Computed values

amorphous indium zinc oxide with an atomic In:Zn ratio of 2:1, In atom (bonded to 6 O; to 5 O without the defect; 2.69 Å from the defect) at an O vacancy holding two H (charge +2; as one H on metal and a hydroxyl; the missing O was bonded to 3 In and 1 Zn; nearest metals In at 2.1 Å, In at 2.1 Å, In at 2.6 Å, Zn at 2.9 Å and In at 3.2 Å)
functional: r2SCAN
remark: such values missed their lab check, which had only other elements; a learned potential made the glass
¹¹⁵In NMR quadrupolar coupling parameter C_Q: 289 MHz
electric-field-gradient (EFG) asymmetry η: 0.37

amorphous indium zinc oxide with an atomic In:Zn ratio of 5:1, In atom (bonded to 6 O; 3.89 Å from the defect) at an O vacancy holding one H (charge +1; as H on metal; the missing O was bonded to 3 In; nearest metals In at 1.9 Å, In at 2.0 Å, In at 2.1 Å, In at 3.6 Å and In at 3.7 Å)
functional: HSE06 on r2SCAN geometries
remark: such values missed their lab check, which had only other elements; a learned potential made the glass
¹¹⁵In NMR quadrupolar coupling parameter C_Q: 180 MHz

amorphous indium gallium oxide with an atomic In:Ga ratio of 3:1, In atom (bonded to 5 O and 1 H; to 6 O without the defect; 2.18 Å from the defect) at an O vacancy holding one H (charge +1; as H on metal; the missing O was bonded to 3 In and 1 Ga; nearest metals Ga at 2.0 Å, In at 2.1 Å, In at 2.2 Å, In at 2.4 Å and In at 3.6 Å)
functional: r2SCAN
remark: such values missed their lab check, which had only other elements; a learned potential made the glass
¹¹⁵In NMR quadrupolar coupling parameter C_Q: 221 MHz
electric-field-gradient (EFG) asymmetry η: 0.29

In<sub>2</sub>O<sub>3</sub> with an amorphous structure, In atom (bonded to 6 O; 2.26 Å from the defect) at an O vacancy (charge +2; the missing O was bonded to 3 In; nearest metals In at 2.2 Å, In at 2.3 Å, In at 2.4 Å, In at 3.1 Å and In at 3.2 Å)
functional: HSE06 on r2SCAN geometries
remark: such values missed their lab check, which had only other elements; a learned potential made the glass
¹¹⁵In NMR quadrupolar coupling parameter C_Q: 198 MHz

amorphous indium gallium oxide with an atomic In:Ga ratio of 2:1, In atom (bonded to 6 O; to 5 O without the defect; 3.93 Å from the defect) at interstitial H (charge -1; as H on metal; nearest metals In at 1.8 Å, In at 2.0 Å, Ga at 2.7 Å, In at 3.5 Å and In at 3.6 Å)
functional: HSE06 on r2SCAN geometries
remark: such values missed their lab check, which had only other elements; a learned potential made the glass; usually not the lowest form at this charge; includes a lasting rearrangement of the glass
¹¹⁵In NMR quadrupolar coupling parameter C_Q: 96 MHz

amorphous 3:2:1 indium-gallium-zinc oxide, In atom (bonded to 4 O at 2.00 to 2.17 Å), defect-free, quenched sample 8
functional: r2SCAN
remark: such values missed their lab check, which had only other elements; a learned potential made the glass
¹¹⁵In NMR quadrupolar coupling parameter C_Q: -435 MHz
electric-field-gradient (EFG) asymmetry η: 0.72

amorphous In-Ga-Zn oxide (In:Ga:Zn = 4:1:1), In atom (bonded to 5 O; 2.61 Å from the defect) at an O vacancy holding one H (charge +1; as H on metal; the missing O was bonded to 2 In and 1 Ga; nearest metals Ga at 1.7 Å, In at 2.4 Å, In at 2.6 Å, In at 3.3 Å and In at 3.6 Å)
functional: r2SCAN
remark: such values missed their lab check, which had only other elements; a learned potential made the glass; the sign means little, as η is near 1
¹¹⁵In NMR quadrupolar coupling parameter C_Q: 226 MHz
electric-field-gradient (EFG) asymmetry η: 0.99